| Compound | Space group | Case | Method | Remark | Result |
|---|---|---|---|---|---|
| third activated complex of the reaction in which an aqueous OH⁻ ion breaks the silicon–germanium bond of the SiGe model compound Si(OH)2F-GeH3 | - | 3 further explicit waters, etchant at 1 mol/L, associative path; at this point: H transfer | ωB97M-V/SMD//B3LYP-D4 | - | intrinsic atomic orbital (IAO) charge on the Si center 1.95 e; IAO charge q(Ge) of the leaving atom -0.09 e |
| HfZrO4 | Pc | Al on Hf's site next to F on O's site, polar orthorhombic phase, Hf and Zr in alternate (001) planes, charge +1, spin 1/2, on the O site with 2 Hf and 1 Zr at a mean 2.11 Å, about C1 symmetry, nucleus: Hf with 7 O at 2.01 to 2.46 Å, 2.46 Å from the atom with the most spin | HSE | a lower, rearranged state exists | integrated spin magnetization in the atom's Voronoi volume -0.007 electrons; PAW-sphere p spin population of the atom -0.001 electrons; d-projected spin magnetization within the atom's PAW sphere -0.006 electrons |
| reaction AlCpCl* → Al(Cp)* + Cl* on Al-terminated NiAl(100) | - | - | r²SCAN+rVV10//rev-vdW-DF2 | the same calculation in rev-vdW-DF2 missed its lab check; an adsorbate's ring lies on the surface, and has nearly left its metal | reaction barrier measured from the adsorbed reactant 0.42 eV |
| regular As-As bond with an added N atom near the Al2O3/As-terminated In0.5Ga0.5As(001) interface | - | 1.2 Å inside the In0.5Ga0.5As from interface 1, where its top As-terminated (001) surface meets Al2O3 | r²SCAN | one site in one model; a metastable level in HSE06; includes a wider rearrangement of the stack; the same calculation in HSE06 missed its lab check | thermodynamic charge transition level ε(+1/0) referenced to the In0.5Ga0.5As valence band maximum 0.01 eV |
| SiGe (F-43m) with V on 6.25% of the Si sites (1.5×10²¹ cm⁻³) | - | ordered alloy, periodic array of neutral dopants, at the undoped r2SCAN lattice, no spin-orbit coupling | TASK on r²SCAN geometries | not checked against measurements | energy of the L valley above the CBM (undoped) 0.541 eV |
| clean Ru(0001) | - | band of the skeletal bend at CH bonded to two C and Ru (mixed with the skeletal bend at C bonded to two C and N; 2 modes per cell) at the reacting site after the step aniline → NHPh* + H* (aniline dissociates at a bond to H), simulation cell of 1.0 nm² | r²SCAN+rVV10 | not checked against measurements; the product may have lower forms | integrated IR absorption intensity per cell, polarised along the surface normal 0.2 km/mol |
| Ge(100)-(2×1) with every dimer capped by one SH and one H, the SH groups aligned on one side of the row | - | C atom (in C2H6In; bonded to 3 H and In; one of 2 alike) of the adsorbed product of the step S-H* + InMe3 → S-InMe2* + CH4, adsorption density 0.78 nm⁻² | HSE06 ΔSCF on r²SCAN+rVV10 geometries | its lab check passed, but had no case like this; the product may have lower forms | C 1s core ionization energy (relative to the vacuum level of the surface with no adsorbate, calibrated using one experimental peak) 288.59 eV |
| zinc-blende AlAs | - | hydrogen interstitial, total spin moment of 0 μB in the +1 charge state and 1 μB in the 0 charge state | HSE | one charge is never the lowest (negative U); from an extrapolated curve; such values missed their lab check | ΔE_rel at q = 0, initial geometry q = +1 0.89 eV |
| hexagonal MoP | P-6m2 | silicon diffusion by exchange with a vacancy, occupying the P lattice site, associated with a missing P atom | optB86b-vdW on r²SCAN geometries | the same calculation in r2SCAN missed its lab check | activation energy for diffusion with a frozen-in vacancy concentration 1.94 eV |
| Ru_4 on low-temperature (α) cristobalite SiO2(101), 4.9 Cl·nm⁻² | - | unreacted with the surface | rev-vdW-DF2 | the same calculation in r2SCAN+rVV10 missed its lab check; may include a change of the surface itself; rests on an intact structure that is metastable against reacting with the surface; the flat form may be barely stable, or a saddle; the flat form isn't level | heaped or upright form energy, taken relative to the flat-lying form -0.03 eV |
| zinc-blende GaP | F-43m | phosphorus on the gallium site, charge +1, spin 1/2, about C3v symmetry, nucleus: Ga with 4 P at 2.35 to 2.43 Å, 4.57 Å from the atom with the most spin, mean of 6 alike | PBEsol on HSE06 geometries | the isotropic part lacks core polarization | gallium-69 contact hyperfine constant -3.89 MHz; dipolar hyperfine coupling T(⁶⁹Ga) (A∥ = A_iso + 2T) -0.43 MHz |
| gaseous Mn(Me-amd) | - | name: (N,N'-dimethylacetamidinato)manganese | ωB97M-V//ωB97X-D3(BJ) | not checked against measurements | adiabatic ionization energy 5.87 eV |
| cubic CdSe | F-43m | tensile axis ∥ [111], all other σij = 0 | r²SCAN | - | true tensile stress σ at ε = 1% 0.60 GPa; true tensile stress σ at ε = 2.5% 1.52 GPa; true tensile stress σ at ε = 5% 3.10 GPa; true tensile stress σ at ε = 7.5% 4.71 GPa; true tensile stress σ at ε = 10% 6.24 GPa; true tensile stress σ at ε = 12.5% 7.58 GPa |
| cubic MgO | Fm-3m | titanium substitutional on magnesium complexed with a boron substitutional on magnesium, most stable geometry for each charge state | DD-r²SCAN | not checked against measurements | trap level Et − Ev (+3/+2) 3.80 eV; pressure coefficient of the (+3/+2) transition level relative to the valence band maximum -5 meV/GPa; pressure coefficient of the depth of the (+3/+2) charge transition level below the conduction band edge 69 meV/GPa |
| amorphous GaZnO_x (Ga/Zn = 1/5) | - | Zn atom (bonded to 4 O; 2.41 Å from the defect) at interstitial H (charge +1; as a hydroxyl; nearest metals Zn at 2.3 Å, Zn at 2.3 Å, Zn at 2.4 Å, Zn at 2.6 Å and Zn at 2.9 Å) | HSE06 on r²SCAN geometries | such values missed their lab check; a learned potential made the glass | ⁶⁷Zn quadrupole coupling C_Q (eQV_zz/h) -30.6 MHz |
| perovskite-type SrHfO3 with 2 Nd and 1 vacancy, both on the Sr sublattice, per 8 formula units | - | lowest in energy of the configurations tested, no applied stress, space group Pm, referred to pseudocubic axes a ≤ b ≤ c | GGA-PBEsol | not checked against measurements; includes local shifts around the defects | mean polar displacement Δ_Hf along a 0.026 Å; mean polar displacement Δ_Hf along b 0.000 Å; mean Hf polar displacement ⟨uc⟩ 0.028 Å; ionic polarization calculated from formal charges 9.5 μC/cm² |
| amorphous In-Ga-Zn oxide (In:Ga:Zn = 1:3:2) | - | O atom (bonded to 2 In and 2 Ga at 1.90 to 2.47 Å), defect-free, quenched sample 6 | HSE06 on r²SCAN geometries | such values missed their lab check; a learned potential made the glass | ¹⁷O C_Q -3.39 MHz |
| GaAs(110), clean surface | - | band of the Ga-N stretch of N bonded to two C and Ga (mixed with the skeletal bend at N bonded to two C and Ga; the higher in wavenumber of 2 such; one mode per cell) at the reacting site after the step SiMe3(NMe2) → SiMe3* + NMe2*, simulation cell of 1.4 nm² | rev-vdW-DF2 | the product may have lower forms | ω_harm 519 cm⁻¹ |
| amorphous InGaZnO_x (In/Ga/Zn molar ratio 1/4/1) | - | O atom (bonded to 2 Ga and 2 Zn; 3.64 Å from the defect) at an O vacancy (charge +2; the missing O was bonded to 1 In and 3 Ga; nearest metals Ga at 2.1 Å, Ga at 2.2 Å, Ga at 2.3 Å, In at 2.5 Å and Ga at 3.1 Å) | LAK on r²SCAN geometries | such values missed their lab check; a learned potential made the glass; includes a lasting rearrangement of the glass | ¹⁷O C_Q -2.42 MHz |
| amorphous InZnO_x (In/Zn = 5/1) | - | In atom (bonded to 5 O; 3.75 Å from the defect) at interstitial H (charge +1; as a hydroxyl; nearest metals In at 2.6 Å, In at 2.7 Å, In at 2.8 Å, In at 2.9 Å and In at 3.1 Å) | r²SCAN | such values missed their lab check, which had only other elements; a learned potential made the glass | ¹¹⁵In quadrupolar coupling constant C_Q 213 MHz; quadrupolar asymmetry 0.47 |
| thermal ALD of Pt on Pt(111) using Pt(CH2CHCH2)2 and H2O | - | doses: 10 Pa for 2 s then 100 Pa for 10 s, with 5 s purges | a mean-field microkinetic model on rev-vdW-DF2 (worse than guessing on published processes) | this model missed its lab check; the precursor already loosens a ligand as it lands; the model has no sink for the precursor's carbon, so any that stays limits growth; unlimited, CVD-like growth from an endless supply of gas, with solid C favoured | net Pt deposition per ALD cycle at 100 °C 63 atoms/nm²; net Pt deposition per ALD cycle at 200 °C 15000 atoms/nm²; net Pt deposition per ALD cycle at 400 °C 20 atoms/nm² |
| amorphous InGaZnO_x (In/Ga/Zn molar ratio 5/1/3) | - | 8 Ga atoms, quenched sample no. 5, free of defects | r²SCAN | not checked against measurements; a learned potential made the glass | standard deviation of the initial-state Ga 1s core-level shift across atoms 0.29 eV; min. Ga 1s ΔEB (initial state, vs. mean) -0.42 eV; largest positive deviation of the initial-state Ga 1s core-electron binding energy (CEBE) from its mean over the atoms 0.48 eV |
| orthorhombic ZrSi2 | Cmcm | W solute, Δμi ≤ 0 and vacancy E_f ≥ 0 as the only bounds on the rich limits, no limits from other compounds | RPBE on r²SCAN geometries | not checked against measurements | equilibrium activation energy for diffusion by the interstitial mechanism, relative to its most stable site (Zr-rich limit) 3.60 eV; equilibrium activation energy for diffusion by the interstitial mechanism, relative to its most stable site (Si-rich limit) 4.23 eV |
| amorphous InZnO_x (In/Zn = 1/5) | - | O atom (bonded to 1 In and 2 Zn; 2.82 Å from the defect) at interstitial H (charge -1; as H on metal; nearest metals Zn at 1.7 Å, Zn at 1.7 Å, Zn at 2.1 Å, Zn at 2.6 Å and In at 3.1 Å) | r²SCAN | such values missed their lab check; a learned potential made the glass; usually not the lowest form at this charge | ¹⁷O C_Q -3.08 MHz; quadrupolar asymmetry 0.81 |